Within RPBE, Co-for-Al substitution at the CSL interface of RuAl(110) and 3C-SiC(111) (Si-terminated) (one solute atom per 1.64 nm², matched at 13:20 surface cells, rotated by 16.1°, SiC strained by 0.8% and -1.3%) (remark: not checked against measurements; an idealized interface, with no sites tried inside the SiC) is found to have an E_seg at the most stable segregation site, relative to a substitutional site in bulk RuAl (negative if bound) of -0.72 eV.

Within DFT-r2SCAN, Ru-for-Al substitution at the coincidence-site-lattice interface of RuAl(110) with O-terminated α-quartz SiO2(0001) (substituting on the most open Al site, one antisite atom per 1.26 nm², matched at 10:6 surface cells, rotated by 0°, SiO2 strained by 1.1% and -1%) (remark: not checked against measurements; an idealized interface, with no sites tried inside the SiO2; the partner has distorted; the host has moments that may be an artifact; the interface was relaxed in a higher electronic state) is found to have a segregation energy relative to a substitutional site in bulk RuAl (negative = favorable segregation) of 0.39 eV.